First-principles data

At the r²SCAN level, NiPd2 (I4/mmm) shows an enthalpy of formation of -0.02 eV per atom.
At the r²SCAN level, BaCO<sub>3</sub> (R-3c) shows an enthalpy of formation of -2.38 eV per atom. As measured, BaCO3 (witherite, Pnma) has a formation enthalpy of -1216.3 kJ/mol (298 K).